Simulation summary

Compound	System	Functional	Remark	Length of the N atom's shortest bond, to Al [Å]
N_O substitutional defect in an W(110)/amorphous Al2O3/W(110) metal-insulator-metal stack	1.4 Å from the outermost electrode layer at interface 1, site with 1 Al + 3 W nearest neighbours, areal density 8.8×10¹³ cm⁻²	r2SCAN	one site in one model	2.05